First-principles data

an N vacancy near the interface, SiO<sub>2</sub> on Si<sub>3</sub>N<sub>4</sub> (4.6 Å from interface 1 in a-Si<sub>3</sub>N<sub>4</sub>, coordinated by 3 Si) was studied in HISS (remark: one site in one model; the glass itself may hold the carrier; the same calculation in HSE06 missed its lab check), where its transition level above valence band of amorphous Si3N4 (-1/-2) equals 4.51 eV.